DFT results

Formula & Space group & Case & Theory & Remark & Result \\
\hline
PtRh$_{2}$ & P-3m1, no. 164 & - & OFR2 & - & DOS within ~0.2 eV of E$_{F}$ 1.565 states/eV per atom; average Fermi velocity 4.045 10⁵ m/s \\
CuZnAs & Cmcm, no. 63 & - & rVV10 & - & DOS within ~0.2 eV of E$_{F}$ 0.356 states/eV per atom \\
ε-Ag3Sn & Pmmn & +1.5% uniaxial strain along [010] & HSE06 & - & DOS within ~0.2 eV of E$_{F}$ 0.209 states/eV per atom; energy relative to the unstrained structure 1.054 meV atom⁻¹; σ (uniaxial, tension positive) 1.174 GPa \\
Hf$_{2}$Nb$_{2}$N$_{3}$ & Imm2, no. 44 & in the Hf$_{2}$W$_{2}$N$_{3}$ lattice & HSE12 & - & DOS within ~0.2 eV of E$_{F}$ 0.278 states/eV per atom \\
HfTiSi & P4/nmm & +1.6% uniaxial strain along [110] & HISS & - & DOS within ~0.2 eV of E$_{F}$ 0.527 states/eV per atom; energy relative to the unstrained structure 1.943 meV atom⁻¹; σ (uniaxial, tension positive) 2.797 GPa \\
TaGa & Cmcm, no. 63 & - & BEEF-vdW & - & DOS within ~0.2 eV of E$_{F}$ 0.236 states/eV per atom; average Fermi velocity 4.862 10⁵ m/s; direction-averaged Drude plasma frequency 3.379 eV; bulk resistivity × MFP, directional mean 25.35 10⁻¹⁶ Ω m² \\
L12 Au$_{3}$Cu & - & uniaxially strained by -1.5% along [111] & LDA (VWN) & - & DOS within ~0.2 eV of E$_{F}$ 0.312 states/eV per atom; average Fermi velocity 8.496 10⁵ m/s \\
rock-salt TiC & Fm-3m & -0.75% uniaxial strain along [001] & r2SCAN & - & DOS within ~0.2 eV of E$_{F}$ 0.127 states/eV per atom; direction-averaged Drude plasma frequency 3.807 eV; intraband plasma energy for polarisation parallel to the basal plane 3.813 eV; intraband plasma frequency ω$_{p}$ (E ∥ c) 3.795 eV; bulk resistivity × MFP, directional mean 23.48 10⁻¹⁶ Ω m²; ρλ perpendicular to the c-axis 23.44 10⁻¹⁶ Ω m² \\
Sc$_{3}$RuRh$_{2}$Ga$_{3}$ & P-62m, no. 189 & - & PBEsol & - & DOS within ~0.2 eV of E$_{F}$ 0.743 states/eV per atom \\
Hf$_{2}$ZrIn & P4/mmm, no. 123 & - & TM & - & DOS within ~0.2 eV of E$_{F}$ 0.857 states/eV per atom; average Fermi velocity 3.415 10⁵ m/s \\
Nb4W3Mo2 & P-3m1 & - & MS-PBEl & - & DOS within ~0.2 eV of E$_{F}$ 0.513 states/eV per atom \\
Ti$_{4}$Cd$_{3}$Hg & I4/mmm, no. 139 & - & HSE06 & - & DOS within ~0.2 eV of E$_{F}$ 0.431 states/eV per atom; spin polarisation in the vicinity of the Fermi level 13.55 %; maximum local spin moment 1.205 μ_B \\
La$_{2}$AgIn$_{3}$ & P3m1, no. 156 & pressure: 4.5 GPa & MS1 & - & DOS within ~0.2 eV of E$_{F}$ 0.199 states/eV per atom \\
Ga$_{4}$N$_{3}$As & Pmm2, no. 25 & - & LDA & - & DOS within ~0.2 eV of E$_{F}$ 0.077 states/eV per atom \\
HfPd$_{5}$Al & P4/mmm, no. 123 & - & LDA & - & DOS within ~0.2 eV of E$_{F}$ 0.178 states/eV per atom \\
CaNiSi$_{3}$ & I4mm, no. 107 & - & optB86b-vdW & - & DOS within ~0.2 eV of E$_{F}$ 0.297 states/eV per atom \\
Ta$_{2}$MoSe$_{4}$Te$_{2}$ & P3m1, no. 156 & uniaxially strained by -3.6% along [11-20] & HSE06 & - & DOS within ~0.2 eV of E$_{F}$ 0.497 states/eV per atom \\
Ru$_{4}$C$_{2}$SSe & P-6m2, no. 187 & - & r2SCAN+SOC & - & DOS within ~0.2 eV of E$_{F}$ 0.588 states/eV per atom \\
HfPtZnCu & I-4m2, no. 119 & - & MVS & - & DOS within ~0.2 eV of E$_{F}$ 0.429 states/eV per atom; average Fermi velocity 4.823 10⁵ m/s \\
A15 V$_{3}$Ga & - & - & AM05 & - & DOS within ~0.2 eV of E$_{F}$ 1.851 states/eV per atom \\
CrMn$_{2}$Ga & Fm-3m, no. 225 & (001) biaxial strain, ε = +2.4% & r2SCAN+SOC & doubtful: the run may have ended in a false, metastable or unconverged electronic or spin state & DOS within ~0.2 eV of E$_{F}$ 0.858 states/eV per atom; maximum local spin moment 3.818 μ_B; largest magnitude of the atomic orbital moment μ$_{L}$ 0.020 μ_B \\
SiZrCN & R3m & on the lattice of AlZrCN & LDA & - & DOS within ~0.2 eV of E$_{F}$ 0.344 states/eV per atom; average Fermi velocity 4.966 10⁵ m/s \\
LiMgPdSn-type CrFeCoGa & - & - & SCAN & doubtful: the cells may be in different spin or electronic states, so their differences needn't come from the stated change & DOS within ~0.2 eV of E$_{F}$ 1.120 states/eV per atom; average Fermi velocity 2.038 10⁵ m/s; spin polarisation in the vicinity of the Fermi level -15.54 %; maximum local spin moment 2.163 μ_B \\
Al$_{3}$N$_{2}$As & I-4m2, no. 119 & - & PBEsol & - & DOS within ~0.2 eV of E$_{F}$ 0.120 states/eV per atom; intraband plasma frequency ω$_{p}$ (E ∥ c) 1.121 eV; ρλ along the c-axis 148.8 10⁻¹⁶ Ω m² \\